PET-OMAD-S (machine-learned potential) predicts that orthorhombic Zr2La13Ca [Amm2] (pair in the close arrangement) has a pair association energy (negative favors association) of -1.564 eV.